vacuum-separated ZrO2 (-111) slab containing 6 cation layers and constructed from the monoclinic structure (space group P21/c), clean surfaces, co-doped with 1 La_Zr and 1 F_O in a 44 Å² lateral cell, dopants in the second cation layer
functional: one-shot HSE06 on r2SCAN+rVV10 orbitals and geometries
remark: not checked against measurements
solution energy (taking up hexagonal La2O3 and HF and giving off monoclinic ZrO2 and H2O): -0.059 eV per La